Simulation summary

crystal  space group  case  method  result
ordered W0.75Mo0.25C  Imm2  (100) face, 4.3 Å thick  WC  density of states within about 0.2 eV of the Fermi level 0.707 states/eV per atom
NiSe  P-3m1  -  rVV10  density of states within about 0.2 eV of the Fermi level 0.912 states/eV per atom; mean Fermi velocity 3.449 10⁵ m/s
IrNi  R-3m  (10-10) surface, 3.8 Å film  DFT-PBEsol  density of states within about 0.2 eV of the Fermi level 1.998 states/eV per atom; spin polarisation near the Fermi level -27.62 %; largest spin moment on one atom 0.562 μB
NbNi2Al  P4/mmm  -  DFT-PBEsol  density of states within about 0.2 eV of the Fermi level 0.697 states/eV per atom; mean Fermi velocity 4.222 10⁵ m/s; shear modulus (Hill average) 86.20 GPa; Young's modulus (Hill average) 225.3 GPa; elastic constant C11 273.9 GPa; elastic constant C12 146.8 GPa
Sc3Pd2Zn  P4/mmm  -  r2SCAN-L  density of states within about 0.2 eV of the Fermi level 0.656 states/eV per atom
Ca4PdAg  P4/mcc  (101) face, 9.5 Å thick  DFT-PBEsol  density of states within about 0.2 eV of the Fermi level 0.686 states/eV per atom
SrMg3Cu  P21/m  (001) face, 13.7 Å thick  r2SCAN+rVV10  density of states within about 0.2 eV of the Fermi level 0.626 states/eV per atom
Ru2Ni2Cu3  R3m  (11-20) face, 5.1 Å thick  DFT-PBEsol  density of states within about 0.2 eV of the Fermi level 1.434 states/eV per atom